DFT results

Formula & Space group & Functional & Remark & In4P2AsSb–Al4P2AsSb mixing energy (Pm endmembers as reference) [meV/atom] \\
\hline
monoclinic In3Al5P4As2Sb2 & Cm & B3LYP & doubtful: it includes the strain energy of another functional's geometry & 17.08 \\